1. CuZnBS₃ [Cc, #9]: DFT-HSE06 computed least direct gap 3.52 eV
2. rubidium hexafluorotantalate [F4̄3m, #216]: DFT-PBE energy of formation -3.24 eV per atom
3. KLaCu₂Sb₂ (potassium lanthanum copper antimonide) [Pnnm, #58]: DFT (LDA) density 6.29 g/cm³, states at Fermi level 0.065 per eV per atom
4. Ni₆Ge₂C [P6̄2m, #189]: DFT-r2SCAN net moment 0.00 μB per atom
5. CsAg3S2 [P63/mmc]: HSEsol energy of formation -0.48 eV per atom
6. Rb₂NaInBr₆ (rubidium sodium indium bromide) [Fm3̄m, #225]: DFT-HSE06 computed band gap 3.13 eV
7. NaCaSbO₄ [Pmc2₁, #26]: DFT-r2SCAN volume 12.7 Å³ per atom
8. sodium bismuth titanate [R3̄, #148]: r2SCAN+rVV10 density 5.33 g/cm³, energy above competing phases 54 meV/atom, cohesive energy 5.72 eV/atom [measured: Na0.5Bi0.5TiO3 (alloy, rhombohedral perovskite, R3c): density = 6.01 g/cm³ (ceramic, X-ray density, powder XRD Rietveld)]
9. LiNbN₂ (lithium niobium nitride) [P3, #143]: DFT-r2SCAN density 4.69 g/cm³, energy above competing phases 66 meV/atom, cohesive energy 5.47 eV/atom
10. Ca₃Ni₄O₈ (calcium nickel oxide) [R3̄m, #166]: r2SCAN+U energy of formation -1.93 eV per atom
11. B2 HfCo, NM calculation: DFT-r2SCAN computed band gap 0.00 eV
12. gamma-CHBr₃: r2SCAN+rVV10 energy of formation 0.04 eV per atom